First-principles data

When Be4H3Cl5 in P2 is calculated with r2SCAN, the net magnetic moment μ is 0.00 Bohr magnetons per atom.